Computed values

When monoclinic KZnBr3·2H2O (P2_1/c, monoclinic) is calculated with r2SCAN, the ω_LO,max is 3746 cm⁻¹.
When orthorhombic Al2Mo3O12 is calculated with r2SCAN, the ω_LO,max is 1044 cm⁻¹.